Computed values

RuFeTiSi (space group F4̄3m), hydrogen interstitial defect by r2SCAN with HSE06 band edges => (+1/0) CTL above the VBM 1.37 eV, (+1/0) CTL below the CBM 0.00 eV
Ga₄Y₂Sr₆O₁₅ (space group C2), magnesium on the gallium site, 4c position, (x, y, z) = (0.19, 0.07, 0.76) by HSE06 => (+2/+1) CTL above the VBM 0.64 eV, (+2/+1) CTL below the CBM 4.59 eV, (+1/−1) CTL above the VBM 0.99 eV, (+1/−1) CTL below the CBM 4.24 eV
Ba₂Ge₂Te₅ (space group Pna2₁), tellurium monovacancy, Wyckoff position 4a at (0.08, 0.7, 0.55), chemical potentials most favourable to the defect by r2SCAN+rVV10 with HSE06 band edges (remark: further charges may be stable; From another starting structure this defect rearranged the whole cell, so a lower form exists, its energies are upper limits, and its levels may be wrong) => formation energy with the Fermi level at midgap 0.79 eV
(110) Ca₂SbF surface (space group Cmce), outermost layer F, subsurface Ca, from the bulk band edges by HSE06 => E_vac − E_VBM 3.27 eV
Al₂CaBa₂P₄ (space group C2/m), calcium monovacancy, in the growth regime where the defect forms most readily by r2SCAN+rVV10 with HSE06 band edges (remark: further charges may be stable) => formation energy with the Fermi level at midgap 2.57 eV
GeO₀.₀₆₂Se₁.₉₃₈ (space group I4̄2d), random-alloy phase by r2SCAN+rVV10 => average Ge–Se bond length 2.37 angstrom, average Ge–O bond length 1.79 angstrom
(100) half-Heusler PtMgSb surface, outermost layer a half-occupied layer of Pt, subsurface MgSb by r²SCAN => outward displacement of the outermost Pt atoms relative to the slab centre -0.42 angstrom
TiHf₂S₆ (space group C2/m), fluorine on the sulfur site, 4i, frac. coords. 0.37 0 0.98, growth conditions minimizing the defect's E_form by r2SCAN+rVV10 with HSE06 band edges (remark: further charges may be stable) => formation energy with the Fermi level at midgap 0.48 eV
(112̄) TiFe₂O₅ surface (space group C2/c), outermost layer O, subsurface O by r2SCAN+U => energy of occupied surface states above the valence band maximum 0.45 eV, direction-averaged surface stress (tensile positive) 0.9 N/m
RbY(SeO3)Cl2 (space group P-1), (010) surface, ending in O over Cl by r²SCAN => energy of occupied surface states above the valence band maximum 0.18 eV, direction-averaged surface stress (tensile positive) 0.5 N/m
Zn₂SrAs₂ (space group P3̄m1), lithium on the zinc site by HSE06 => (0/−1) CTL above the VBM 0.01 eV, (0/−1) CTL below the CBM 1.13 eV
(101̄1) Sn₂Mn₃Ge surface (space group P6/mmm), outermost layer a half-occupied layer of Mn, subsurface Sn by r²SCAN => E_vac − E_F 4.22 eV
TaLaO₄ (space group Cmc2₁), zirconium on the lanthanum site by r2SCAN with HSE06 band edges (remark: further charges may be stable; The perfect crystal gains by a distortion that a defect or a carrier set off in another calculation, so it is probably unstable at 0 K, and these numbers are for the undistorted form) => number of unpaired spins in charge state +1 0.00, number of unpaired spins in charge state 0 1
InLaGeS₄ (space group P2₁), fluorine on the sulfur site, Wyckoff position 2a at (0.01, 0.26, 0.78), chemical potentials most favourable to the defect by r2SCAN+rVV10 with HSE06 band edges => E_form at the VBM (q = +1) 0.50 eV, E_form at the VBM (q = -1) 2.16 eV
(101̄3) Ba₃BO₃As surface (space group P6₃/mmc), outermost layer a half-occupied layer of As, subsurface BaO₃, from the bulk band edges by r²SCAN => electron affinity 1.44 eV
(111) rock-salt TbSb surface, outermost layer a half-occupied layer of Sb, subsurface Tb by r2SCAN+rVV10 => E_vac − E_F 5.09 eV
L10 PtZn (space group P4/mmm), (100) surface, ending in half a plane of Pt over Zn by r²SCAN => surface energy γ 1.81 J m-2
(101̄2) CuLuS₂ surface (space group P3m1), outermost layer S, subsurface Lu and, on the other side, outermost layer S, subsurface Cu by r²SCAN => avg. surface energy γ_s 0.57 J m-2, average isotropic surface stress (positive = tensile) 0.2 N/m
(100) CoAgPO₄ surface (space group P1̄), outermost layer O, subsurface O and AgP, from the bulk band edges by r2SCAN+U => E_vac − E_VBM 6.59 eV
(100) matlockite-type BaClF surface (space group P4/nmm), outermost layer a half-occupied layer of BaClF, subsurface BaClF, from the bulk band edges by r²SCAN => electron affinity 0.68 eV
double perovskite YSr₂SbO₆, strontium monovacancy by r2SCAN with HSE06 band edges => (+4/+1) CTL above the VBM 0.09 eV, (+4/+1) CTL below the CBM 5.68 eV, (−1/−2) CTL above the VBM 1.48 eV, (−1/−2) CTL below the CBM 4.29 eV
(100) CuI₂O₆ surface (space group P2₁/m), outermost layer O, subsurface I and 4 O, from the bulk band edges by r2SCAN+rVV10 => E_vac − E_VBM 6.89 eV
PtSeS (space group P3̄m1), random-alloy phase by HSE06 => computed band gap 0.67 eV
D8m V₅Si₃, copper dissolved at low concentration by r²SCAN (remark: it replaces Si) => solution energy referenced to the solute chemical potential at saturation 0.49 eV, volume change ΔV 0.5 Å³ per solute atom
SnNb5Se8 (space group C2/m), (201) surface, ending in Se over Se and Nb by r²SCAN => E_vac − E_F 4.73 eV
(100) K₂NiZr₂F₁₂·6H₂O surface (space group P2₁/c), outermost layer F, subsurface H by r2SCAN+U => on-site magnetic moment μ of the outermost Ni atoms 1.73 μ_B
Al7BN8 (space group Cm), Zr on Al's site, site 4b at 0.34 0.24 0.17 by HSE06 (remark: further charges may be stable) => emission linewidth at 300 K for hole capture by the 0 charge state 0.70 eV
MgSeO₄ (space group Cmcm), nitrogen on the oxygen site, Wyckoff 8g, x = 0.25, y = 0.47, z = 0.25, equilibrium with the decomposition phases by r2SCAN with HSE06 band edges (remark: further charges may be stable) => E_form at the VBM (q = 0) 5.06 eV, E_form at the VBM (q = -1) 7.97 eV
LiB6C (space group Amm2), (011) surface, ending in B over 2 B and Li, from the bulk band edges by HSE06 => electron affinity 4.00 eV
FeCo2Al3 (space group P4/mmm), (100) surface, ending in half a plane of Al over FeCo2 by r²SCAN => direction-averaged surface stress (tensile positive) 1.8 N/m
Ca5CuO6 (space group C2/m), (10-1) surface, ending in O over Ca5CuO4, from the bulk band edges by r²SCAN => electron affinity 2.69 eV
(100) FeBaF₄ surface (space group Cmc2₁), outermost layer a half-occupied layer of FeBaF4, subsurface FeBaF4 by r2SCAN+U => on-site magnetic moment μ of the outermost Fe atoms 3.36 μ_B